Simulation summary

crystal	system	theory	remark	isotropic Al-27 hyperfine coupling of the atom with the most spin (charge state +2) [MHz]
an O vacancy with added H near the interface of amorphous Al2O3 on amorphous SiO2	1.2 Å into the amorphous Al2O3 from interface 1	HSE06	one site in one model; the passivant doesn't stay bonded at the defect; its depth differs with its charge; this method missed its lab check	401.2